First-principles data

Task: estimate the HSEsol+SOC result for the (010) surface of Y4N2STe2 (C2/m) (7.9 Å film).
Answer: IP 4.8 eV

Q: What does DFT (PBEsol) give for Ga4AlN2P3(11-20) surface (R3m) (5.4 Å film)?
A: The IP is 5.3 eV.

Q: What does HSE06+D3(BJ) give for a sheet of Mo3S2Se3Te (Cm) (1 layer) (remark: doubtful)?
A: The IP is 5.4 eV.

Task: estimate the DFT (PBEsol) result for the (001) surface of SrPb2F6 (Immm) (12.4 Å film).
Answer: IP 6.2 eV